Computed values

Within r2SCAN, Os3FeMn (Cmcm) is found to have a bulk modulus of 266 GPa.